formula & space group & theory & heat of formation [eV atom⁻¹] \\
\hline
EuIrGeH & P4/nmm & r2SCAN & -0.77 \\
CuSn2S4 & Fd-3m & r2SCAN & -0.42 \\
PtAu2Sn2Bi2 & C2/m & r2SCAN & -0.14 \\
CePaSe$_{4}$ & P4/mmm & r²SCAN+rVV10 & -1.77 \\
TlSr$_{2}$IO$_{6}$ & R3 & r2SCAN & -1.67 \\
NaLiHgTe$_{2}$ & C2/m & r²SCAN+rVV10 & -0.72 \\
C$_{5}$H$_{9}$GdN$_{2}$O$_{8}$ & C222$_{1}$ & r²SCAN+rVV10 & -1.08 \\
Na$_{4}$YPu$_{3}$S$_{8}$ & R-3m & r2SCAN & -1.99 \\